gas-phase elimination of atomic iodine from CF3I⁺ yielding CF3⁺ by ωB97M-V//ωB97X-D3(BJ) (remark: not checked against measurements) → dissociation energy at 0 K 1.03 eV
gas-phase dissociation Rh(CO)(PMe3)⁺ → Rh(PMe3)⁺ + CO by ωB97M-V//ωB97X-D3(BJ) (remark: not checked against measurements) → dissociation energy at 0 K 1.56 eV
splitting of RuF(CO)3⁺ in vacuum into neutral RuF(CO)2 and the CO cation by ωB97M-V//ωB97X-D3(BJ) (remark: not checked against measurements) → dissociation energy at 0 K 7.19 eV
unimolecular decomposition of BN⁻ to N and B⁻ in vacuum, parent molecule: boron mononitride by ωB97M-V//ωB97X-D3(BJ) (remark: not checked against measurements) → dissociation energy at 0 K 7.17 eV
gas-phase dissociation Ir(EtCp)2⁻ → Ir(EtCp)⁻ + EtCp by ωB97M-V//ωB97X-D3(BJ) (remark: not checked against measurements) → dissociation energy at 0 K 4.03 eV
gas-phase dissociation Ti(OiPr)2⁻ → Ti(OiPr)⁻ + OiPr by ωB97M-V//ωB97X-D3(BJ) (remark: not checked against measurements) → dissociation energy at 0 K 4.81 eV
gas-phase dissociation Ta(O)Me⁺ → TaMe + O⁺ by ωB97M-V//ωB97X-D3(BJ) (remark: not checked against measurements) → dissociation energy at 0 K 14.23 eV
gas-phase dissociation TiCl(NMe2)2⁺ → Ti(NMe2)2⁺ + Cl by ωB97M-V//ωB97X-D3(BJ) (remark: not checked against measurements) → dissociation energy at 0 K 4.18 eV
gas-phase elimination of atomic chlorine from CHCl2Br⁺ yielding CHClBr⁺ by ωB97M-V//ωB97X-D3(BJ) (remark: not checked against measurements) → dissociation energy at 0 K 0.79 eV
the gas-phase dissociation IrCp(C2Me2)(CO)⁺ → IrCp(C2Me2) + CO⁺, C2Me2: 2-butyne by ωB97M-V//ωB97X-D3(BJ) (remark: not checked against measurements) → dissociation energy at 0 K 8.43 eV
gas-phase dissociation AlH2(vinyl)⁺ → AlH2 + C2H3⁺ by ωB97M-V//ωB97X-D3(BJ) (remark: not checked against measurements) → dissociation energy at 0 K 3.11 eV
gas-phase dissociation Si(vinyl)F3⁻ → Si(vinyl)F2 + F⁻ by ωB97M-V//ωB97X-D3(BJ) (remark: not checked against measurements; the ion is at best metastable; a dipole-bound anion wouldn't show in this basis) → dissociation energy at 0 K 3.60 eV
RuO3F⁻ formation by gas-phase elimination of atomic F from RuO3F2⁻ by ωB97M-V//ωB97X-D3(BJ) (remark: not checked against measurements; unsure, as CCSD(T) disagrees; spin-contaminated) → dissociation energy at 0 K 3.04 eV
gas-phase dissociation MoEtCl⁻ (rearranged) → MoCl⁻ + C2H5 by ωB97M-V//ωB97X-D3(BJ) (remark: not checked against measurements; a ground state's spin is unsure) → dissociation energy at 0 K 2.40 eV
gas-phase dissociation SnH3(NHMe)⁺ → SnH3 + NHMe⁺ (rearranged) by ωB97M-V//ωB97X-D3(BJ) (remark: not checked against measurements) → dissociation energy at 0 K 0.77 eV
gas-phase dissociation Mo(iPrCp)H⁻ → MoH + iPrCp⁻ by ωB97M-V//ωB97X-D3(BJ) (remark: not checked against measurements; a ground state's spin is unsure) → dissociation energy at 0 K 2.24 eV
reaction PtS2⁺(g, rearranged) → PtS(g) + S⁺(g) by ωB97M-V//ωB97X-D3(BJ) (remark: not checked against measurements; unsure, as CCSD(T) disagrees; a ground state's spin is unsure) → dissociation energy at 0 K 4.57 eV
gas-phase bond cleavage in Co(O)H⁻ yielding CoO + H⁻ by ωB97M-V//ωB97X-D3(BJ) (remark: not checked against measurements; the double hybrid and the other functionals disagree) → dissociation energy at 0 K 4.06 eV
gas-phase release of a singly charged chlorine cation from InCl3(NH3)⁺ to form InCl2(NH3) by ωB97M-V//ωB97X-D3(BJ) (remark: not checked against measurements) → dissociation energy at 0 K 6.85 eV
the gas-phase dissociation ScCl2I⁻ → ScClI⁻ + Cl by ωB97M-V//ωB97X-D3(BJ) (remark: not checked against measurements) → dissociation energy at 0 K 5.47 eV
the gas-phase dissociation IrCp(CO)(N2)⁺ → Ir(CO)(N2)⁺ + Cp by ωB97M-V//ωB97X-D3(BJ) (remark: not checked against measurements; far from the other functionals) → dissociation energy at 0 K 4.57 eV
the gas-phase dissociation SeMeCl⁻ → SeCl + CH3⁻ by ωB97M-V//ωB97X-D3(BJ) (remark: not checked against measurements) → dissociation energy at 0 K 3.96 eV
gas-phase dissociation BMe2(NMe3)⁺ → BMe2⁺ + NMe3 by ωB97M-V//ωB97X-D3(BJ) (remark: not checked against measurements) → dissociation energy at 0 K 2.80 eV
the gas-phase dissociation Ni(NMe2)2⁺ → Ni(NMe2)⁺ + NMe2 by ωB97M-V//ωB97X-D3(BJ) (remark: not checked against measurements; a ground state's spin is unsure; spin-contaminated) → dissociation energy at 0 K 2.74 eV
reaction CFBrI2⁺(g, rearranged) → CFI2(g) + Br⁺(g) by ωB97M-V//ωB97X-D3(BJ) (remark: not checked against measurements) → dissociation energy at 0 K 4.82 eV
gas-phase dissociation Co(MeCp)H⁺ (rearranged) → CoH⁺ + MeCp by ωB97M-V//ωB97X-D3(BJ) (remark: not checked against measurements) → dissociation energy at 0 K 3.93 eV
gas-phase dissociation Co(NMe2)⁺ → Co⁺ + NMe2 by ωB97M-V//ωB97X-D3(BJ) (remark: not checked against measurements) → dissociation energy at 0 K 2.94 eV
MoHCl⁻ formation by gas-phase elimination of atomic O from Mo(O)HCl⁻ by ωB97M-V//ωB97X-D3(BJ) (remark: not checked against measurements) → dissociation energy at 0 K 6.57 eV
gas-phase dissociation Al(O)Me⁻ → AlMe + O⁻ by ωB97M-V//ωB97X-D3(BJ) (remark: not checked against measurements) → dissociation energy at 0 K 4.41 eV
gas-phase dissociation ZrCpH2⁺ → ZrH2⁺ + Cp by ωB97M-V//ωB97X-D3(BJ) (remark: not checked against measurements) → dissociation energy at 0 K 5.28 eV
gas-phase release of a singly charged fluorine cation from ZrHF⁺ to form ZrH by ωB97M-V//ωB97X-D3(BJ) (remark: not checked against measurements; a ground state's spin is unsure) → dissociation energy at 0 K 17.29 eV
the gas-phase dissociation WHF4⁻ → WF4⁻ + H by ωB97M-V//ωB97X-D3(BJ) (remark: not checked against measurements) → dissociation energy at 0 K 2.61 eV